When La₄Rh₄Ge₃ (lanthanum rhodium germanide) (C2/c, No. 15) is calculated with r2SCAN, the Drude plasma frequency is 1.80 eV, the root-mean-square Fermi velocity is 2.56 ×10⁵ m/s, the ρ0λ product is 41.2 ×10⁻¹⁶ Ω m², the minimum plasma energy ħω_p is 1.64 eV, the largest principal value of ωp is 1.95 eV and the resistivity–mean free path product along the best axis is 36.0 ×10⁻¹⁶ Ω m².
We ran r2SCAN on intermetallic LaGa₃ (P6₃/mmc, No. 194) and found that its Drude plasma frequency is 3.88 eV, its root-mean-square Fermi velocity is 6.52 ×10⁵ m/s, its ρ0λ product is 22.7 ×10⁻¹⁶ Ω m², its minimum plasma energy ħω_p is 2.89 eV, its largest principal value of ωp is 5.34 eV and its resistivity–mean free path product along the best axis is 12.8 ×10⁻¹⁶ Ω m².
We ran r2SCAN on RbAg₅Se₃ (rubidium silver selenide) (P4/nbm, No. 125) and found that its Drude plasma frequency is 0.60 eV, its root-mean-square Fermi velocity is 2.42 ×10⁵ m/s, its ρ0λ product is 448 ×10⁻¹⁶ Ω m², its minimum plasma energy ħω_p is 0.50 eV, its largest principal value of ωp is 0.64 eV and its resistivity–mean free path product along the best axis is 369 ×10⁻¹⁶ Ω m².
When intermetallic ZrPd₇ (I4/mmm, No. 139) is calculated with r2SCAN, the Drude plasma frequency is 4.26 eV, the root-mean-square Fermi velocity is 4.05 ×10⁵ m/s, the ρ0λ product is 13.2 ×10⁻¹⁶ Ω m², the minimum plasma energy ħω_p is 3.48 eV, the largest principal value of ωp is 4.59 eV and the resistivity–mean free path product along the best axis is 11.5 ×10⁻¹⁶ Ω m².
We ran r2SCAN on BaSrBiMgO₆ (F4̄3m, No. 216) and found that its Drude plasma frequency is 1.52 eV, its root-mean-square Fermi velocity is 1.46 ×10⁵ m/s, its ρ0λ product is 35.9 ×10⁻¹⁶ Ω m² and its transport spin polarization is -100 %.
When Sr₂PtCu₃Ge₄ (strontium platinum copper germanide) (P4̄m2, No. 115) is calculated with r2SCAN, the Drude plasma frequency is 5.25 eV, the root-mean-square Fermi velocity is 6.89 ×10⁵ m/s, the ρ0λ product is 13.1 ×10⁻¹⁶ Ω m², the minimum plasma energy ħω_p is 3.27 eV, the largest principal value of ωp is 6.00 eV and the resistivity–mean free path product along the best axis is 10.3 ×10⁻¹⁶ Ω m².
We ran r2SCAN on intermetallic SrIrAl₂ (R3m, No. 160) and found that its Drude plasma frequency is 4.41 eV, its root-mean-square Fermi velocity is 6.77 ×10⁵ m/s, its ρ0λ product is 18.6 ×10⁻¹⁶ Ω m², its minimum plasma energy ħω_p is 1.59 eV, its largest principal value of ωp is 5.28 eV and its resistivity–mean free path product along the best axis is 13.3 ×10⁻¹⁶ Ω m².
When intermetallic Pd₃PtAl₄ (R3, No. 146) is calculated with r2SCAN, the Drude plasma frequency is 3.60 eV, the root-mean-square Fermi velocity is 5.64 ×10⁵ m/s, the ρ0λ product is 22.7 ×10⁻¹⁶ Ω m², the minimum plasma energy ħω_p is 3.50 eV, the largest principal value of ωp is 3.81 eV and the resistivity–mean free path product along the best axis is 20.8 ×10⁻¹⁶ Ω m².
When intermetallic Nb₆VGa (Pm3̄, No. 200) is calculated with r2SCAN, the Drude plasma frequency is 3.40 eV, the root-mean-square Fermi velocity is 3.02 ×10⁵ m/s, the ρ0λ product is 13.9 ×10⁻¹⁶ Ω m² and the transport spin polarization is -22 %.
When Y₂FeNi₃Ge₄ (yttrium iron nickel germanide) (P4̄m2, No. 115) is calculated with r2SCAN, the Drude plasma frequency is 1.93 eV, the root-mean-square Fermi velocity is 2.44 ×10⁵ m/s, the ρ0λ product is 36.6 ×10⁻¹⁶ Ω m², the minimum plasma energy ħω_p is 1.40 eV, the largest principal value of ωp is 2.15 eV and the resistivity–mean free path product along the best axis is 30.6 ×10⁻¹⁶ Ω m².
We ran r2SCAN on MgPt6Sn (P4/mmm) and found that its Drude plasma frequency is 4.32 eV, its root-mean-square Fermi velocity is 3.89 ×10⁵ m/s, its ρ0λ product is 11.0 ×10⁻¹⁶ Ω m², its minimum plasma energy ħω_p is 4.31 eV, its largest principal value of ωp is 4.34 eV and its resistivity–mean free path product along the best axis is 11.0 ×10⁻¹⁶ Ω m².
When beta1-NiZn is calculated with r2SCAN, the Drude plasma frequency is 6.48 eV, the root-mean-square Fermi velocity is 8.27 ×10⁵ m/s, the ρ0λ product is 9.80 ×10⁻¹⁶ Ω m², the minimum plasma energy ħω_p is 5.52 eV, the largest principal value of ωp is 8.07 eV and the resistivity–mean free path product along the best axis is 6.31 ×10⁻¹⁶ Ω m².